Calculated properties

1. diamond-cubic Ge (space group Fd-3m), S on Ge's site next to a vacancy of Ge, at the measured lattice, charge -1, spin 1/2, about Cs symmetry, nucleus: Ge with 4 Ge at 2.45 to 2.51 Å, 4.44 Å from the atom with the most spin, mean of 2 alike: r2SCAN on HSE06 geometries (remark: probably depends on the cell's size; sensitive to the k-mesh; the isotropic part lacks core polarization) a_iso(⁷³Ge) -8.48 MHz, ⁷³Ge axial hyperfine parameter b (defined by A∥ = a + 2b) -0.90 MHz